Computed values

formula & symmetry & case & method & remark & result \\
\hline
O7Pb4S & R3, no. 146 & - & OFR2 & doubtful: it includes the strain energy of another functional's geometry & alloy formation enthalpy from the Pa-3 parent compounds PbO2 and PbS2 120.5 meV atom⁻¹ \\
MoPt5Cu4 & P4/mmm & (101) surface, 10.9 Å film & optPBE-vdW & doubtful: it includes the strain energy of another functional's geometry & E_surf 1.95 J m-2 \\
Ca8In2Pt & C2/m, no. 12 & (001) surface plane, 6.7 Å slab & HSE06 & doubtful: it includes the strain energy of another functional's geometry & E_surf 0.68 J m-2 \\
BaCu2Ga5 & Immm, no. 71 & (010) surface plane, 17.7 Å slab & PET-OMat-S (machine-learned potential) & - & E_surf 0.76 J m-2 \\
HfS2Te2Zr & Cm, no. 8 & 2D sheet, 1L & HSE06+D3(BJ) & - & calculated Eg 0.46 eV \\
Ge5Si & P21 & - & PBEsol & - & incompressibility 63 GPa \\
Co12NiPd3 & P-6m2, no. 187 & - & PBEsol & - & N(E) within ~0.4 eV of EF 0.993 states/eV per atom; spin polarization near the Fermi level -57.85 %; maximum local spin moment 1.745 μB; alloy formation enthalpy from the P-6m2 parent compounds Co3Ni and Co3Pd 1.501 meV atom⁻¹ \\
In2N4ScY & I-4m2, no. 119 & (100) surface plane, 9.4 Å slab & PBEsol & - & ionisation energy 4.03 eV \\
CrMoNPdW & Pmmm, no. 47 & - & PBEsol & - & N(E) within ~0.4 eV of EF 0.943 states/eV per atom; alloy formation enthalpy from the P4/mmm parent compounds Mo2CrPdN and W2CrPdN -3.912 meV atom⁻¹ \\
Ni2AuZn & I4/mmm & - & r2SCAN & - & atomic volume 12.9 A^3/atom \\
Fe4Co3 & I4/mmm & - & PBEsol & - & incompressibility 216 GPa \\
C2Ga2Ti5Zr & Amm2, no. 38 & - & SevenNet-l3i5 (machine-learned potential) & - & incompressibility 117 GPa \\
Cd3Se4Zn & Amm2, no. 38 & neutral vacant zinc site, simulation box of 32 atoms & LDA & - & calculated maximum gap around the Fermi energy 0.656 eV; calculated gap between the highest occupied and lowest unoccupied levels 0.000 eV \\
CrRuV6 & P4/mmm, no. 123 & - & r2SCAN & - & N(E) within ~0.4 eV of EF 1.062 states/eV per atom \\
Cu4Ni2Sc & I4/mmm, no. 139 & - & r2SCAN & - & N(E) within ~0.2 eV of EF 0.528 states/eV per atom \\
CaGa4Sr & F-43m, no. 216 & - & r2SCAN & - & N(E) within ~0.4 eV of EF 0.426 states/eV per atom \\
C2Hf3N2Zr & R3m, no. 160 & (11-20) surface plane, 4.8 Å slab & HSE06 & - & work function Φ 3.27 eV \\
AcBi2Li3 & P-3m1, no. 164 & - & PET-MAD-S 1.6 (machine-learned potential) & - & second-order elastic constant C44 22.52 GPa; ν_VRH 0.215; polycrystalline P-wave velocity 2.903 km/s; vt (polycrystal) 1.750 km/s; θD from the mean sound velocity 194.1 K \\
CuInS3Sr & P2_1/m, no. 11 & (001) surface plane, 8.1 Å slab & r2SCAN & - & average distance from each atom to its closest neighbor 2.526 angstrom; extent of the slab's atomic coordinates along the surface normal 6.112 angstrom; shortest interatomic distance 2.317 angstrom \\
Au3InN4Sr4 & I4mm, no. 107 & - & PBEsol & - & atomic volume 18.5 A^3/atom \\
GaRu2Sc4Zn & R-3m, no. 166 & zinc-site silver, 1 in every 4 substituted & HSE06 & doubtful: it includes the strain energy of another functional's geometry & substitutional energy 0.35 eV \\
Pd3Se4Tl2 & Fmmm, no. 69 & (110) surface plane, 10.8 Å slab & HSEsol & - & calculated Eg 0.70 eV \\
A-site-ordered perovskite Cu3Fe4LuO12 & - & copper-site platinum, 1 in every 6 substituted & r2SCAN & doubtful & N(E) within ~0.4 eV of EF 0.261 states/eV per atom; spin polarization near the Fermi level 21.76 %; net spin magnetisation per cell 29.08 μB; maximum local spin moment 3.523 μB \\
Al3In2P5 & C2, no. 5 & (100) surface plane, 8.9 Å slab & PBEsol+D3(BJ) & doubtful: it includes the strain energy of another functional's geometry & E_surf 1.34 J m-2 \\
C4MoTi2Zr & R3m, no. 160 & (11-20) surface plane, 7.8 Å slab & BEEF-vdW & doubtful: it includes the strain energy of another functional's geometry & E_surf 3.02 J m-2 \\
Br6Cs2Mn & - & (111)-oriented film, ≈12-Å-thick layer with the outermost Cs substituted by Tl, indices in the ordered crystal's lattice basis & PBEsol & - & ionisation energy 6.54 eV \\
AlGa3Mg4S10 & Cm, no. 8 & - & HSE06+D3(BJ) & - & calculated Eg 2.55 eV \\
ZrIn2Ga & I4/mmm & neutral Zr vacancy, 36-atom cell, from the pure elements & HSE06 & doubtful: it includes the strain energy of another functional's geometry & E_f 2.87 eV \\
AsGa6P4Sb & Pm, no. 6 & - & RS-DDH & - & calculated maximum gap around the Fermi energy 0.955 eV; calculated gap between the highest occupied and lowest unoccupied levels 0.955 eV \\
Nb2O8TiW & Cmmm, no. 65 & (100) surface plane, 10.2 Å slab & SCAN+rVV10 & - & N(E) within ~0.2 eV of EF 0.359 states/eV per atom \\
TiMo2Se6 & P3m1 & As substituting for Se (site 6 of 6), 1 in 24 & HSE06 & - & N(E) within ~0.4 eV of EF 0.177 states/eV per atom \\
CuFePd2 & I4/mmm, no. 139 & - & PBEsol & - & heat of formation -0.09 eV per atom \\